DFT results

r2SCAN gives interstitial N in monoclinic HfO2 [P21/c] (charge +1, C1 symmetry) a defect bond length d_N-O (shortest) of 1.462 Å and a total magnetic moment (spin contribution) of 0 μ_B.